First-principles data

With RPBE at r2SCAN's lattice, we obtain for a P-on-O substitution in α-quartz SiO₂ (space group P3₂21) (C1-symmetric defect with net charge 0) an average distance between the defect P atom and 2 neighboring Si atoms of 2.166 Å.